Computed values

the gas-phase dissociation VCl3(NHtBu) → VCl2(NHtBu) + Cl; r2SCAN-D4//ωB97X-D3(BJ) (remark: not checked against measurements); D_0: 3.75 eV
the gas-phase dissociation SeMe(OtBu) → SeMe + OtBu; r2SCAN-D4//ωB97X-D3(BJ) (remark: not checked against measurements); D_0: 2.14 eV